Calculated properties

corundum-type O3Rh2(0001) surface, 9.2 Å film; PBE; ionization energy 4.98 eV
rhombohedral C2MoTi(11-20) surface in R-3m, rhombohedral, 6.1 Å film; LDA; work function 4.44 eV
trigonal BrGeI in P3m1, trigonal; LDA+SOC; theoretical band gap 1.79 eV
trigonal C3GePb4(11-20) surface in P3m1, trigonal, 5.9 Å film; PET-MAD-S 1.6 (machine-learned potential); surface energy -0.36 J/m2